Computed values

bcc wolfram, +1.5% biaxial strain in the (110) plane by r2SCAN -> density of states within about 0.2 eV of the Fermi energy 0.391 states/eV per atom, mean magnitude of the group velocity on the Fermi surface 8.300 10⁵ m/s
hexagonal NbMoSe4 in P-6m2 by r2SCAN -> density of states within about 0.2 eV of the Fermi energy 0.461 states/eV per atom
orthorhombic CoNiGeSi in Pmc21, -2.25% biaxial strain in the (100) plane by PBEsol -> density of states within about 0.2 eV of the Fermi energy 0.294 states/eV per atom
antifluorite dicopper telluride by revTPSS (remark: doubtful) -> density of states within about 0.2 eV of the Fermi energy 0.036 states/eV per atom
trigonal V2SSe3 in P3m1, +1% biaxial strain in the (0001) plane by LDA -> density of states within about 0.2 eV of the Fermi energy 0.711 states/eV per atom, spin polarisation in the vicinity of the Fermi level -20.36 %, highest spin moment of any atom 0.697 Bohr magnetons, direction-averaged in-plane stress σ_ip (positive for tension) 1.852 GPa
rocksalt tin antimonide in Fm-3m, -2% uniaxial strain along [111] by LDA (remark: doubtful: the k-mesh, or the interpolation on it, may be too coarse) -> density of states within about 0.2 eV of the Fermi energy 0.437 states/eV per atom, mean magnitude of the group velocity on the Fermi surface 13.63 10⁵ m/s
tetragonal NiRh2 in I4/mmm, on the lattice of NiCu2 by PBEsol -> density of states within about 0.2 eV of the Fermi energy 1.414 states/eV per atom, mean magnitude of the group velocity on the Fermi surface 4.026 10⁵ m/s, orientationally averaged unscreened plasma frequency 8.508 eV, ω_p (basal plane) 8.427 eV, Drude plasma energy ħω_p along the c axis 8.669 eV, ρ × λ (directional average) 3.498 10⁻¹⁶ Ω m²
rhombohedral copper(I) gallium oxide (CuGaO2) in R3m by LDA -> density of states within about 0.2 eV of the Fermi energy 0.351 states/eV per atom, mean magnitude of the group velocity on the Fermi surface 1.830 10⁵ m/s
Heusler YbAu2In by PBEsol -> density of states within about 0.2 eV of the Fermi energy 0.381 states/eV per atom, mean magnitude of the group velocity on the Fermi surface 9.878 10⁵ m/s
rhombohedral Ta3V3GaGe in R3 by MS2 -> density of states within about 0.2 eV of the Fermi energy 1.421 states/eV per atom
Cr3Te4, isolated sheet by RPBE -> density of states within about 0.2 eV of the Fermi energy 0.495 states/eV per atom, spin polarisation in the vicinity of the Fermi level 94.48 %, highest spin moment of any atom 3.647 Bohr magnetons
PdNiGe2 in Pmn21, +2.4% biaxial strain in the (001) plane by r2SCAN -> density of states within about 0.2 eV of the Fermi energy 0.280 states/eV per atom
orthorhombic AgPAsI in Pmm2 by RPBE -> density of states within about 0.2 eV of the Fermi energy 0.368 states/eV per atom, mean magnitude of the group velocity on the Fermi surface 7.126 10⁵ m/s
tetragonal LiFeP in P4/nmm by LDA (VWN) -> density of states within about 0.2 eV of the Fermi energy 0.507 states/eV per atom
tetragonal CoNiCu in I4mm by PBEsol -> density of states within about 0.2 eV of the Fermi energy 0.884 states/eV per atom, mean magnitude of the group velocity on the Fermi surface 3.177 10⁵ m/s, spin polarisation in the vicinity of the Fermi level -64.63 %, polycrystalline shear modulus in the Voigt-Reuss-Hill approximation 92.88 GPa, aggregate Young's modulus Y (VRH) 242.0 GPa, C11 365.2 GPa
trigonal HfZrPtSe6 in P3m1 by PBE+D3(BJ) -> density of states within about 0.2 eV of the Fermi energy 0.131 states/eV per atom
PdAuGe2 in Pmn21 by PBE -> density of states within about 0.2 eV of the Fermi energy 0.388 states/eV per atom
orthorhombic Sn2PbSi in Pmm2, on the lattice of Sn2GeSi by PBE (remark: doubtful) -> density of states within about 0.2 eV of the Fermi energy 0.058 states/eV per atom
β-tin elemental silicon by LDA -> density of states within about 0.2 eV of the Fermi energy 0.344 states/eV per atom, mean magnitude of the group velocity on the Fermi surface 12.84 10⁵ m/s, E − E(diamond structure) 254.3 meV atom⁻¹
monoclinic Mo2CoS4 in C2/m, +2% biaxial strain in the (010) plane, other dimensions held by LDA -> density of states within about 0.2 eV of the Fermi energy 0.541 states/eV per atom
HfNbCN in R3m, on the lattice of TiNbCN by PBE -> density of states within about 0.2 eV of the Fermi energy 0.297 states/eV per atom, mean magnitude of the group velocity on the Fermi surface 7.252 10⁵ m/s, orientationally averaged unscreened plasma frequency 6.820 eV, ω_p (basal plane) 7.408 eV, Drude plasma energy ħω_p along the c axis 5.456 eV, ρ × λ (directional average) 8.638 10⁻¹⁶ Ω m²
monoclinic BiAs6 in C2/m by WC -> density of states within about 0.2 eV of the Fermi energy 0.470 states/eV per atom
CdSnPSb in R3m by PBEsol -> density of states within about 0.2 eV of the Fermi energy 0.375 states/eV per atom, mean magnitude of the group velocity on the Fermi surface 4.226 10⁵ m/s
cubic PtCu3 in Pm-3m, on the lattice of PtNi3 by PBE -> density of states within about 0.2 eV of the Fermi energy 0.426 states/eV per atom, polycrystalline shear modulus in the Voigt-Reuss-Hill approximation 70.37 GPa, aggregate Young's modulus Y (VRH) 191.3 GPa, C11 276.8 GPa, C12 202.1 GPa, C44 107.4 GPa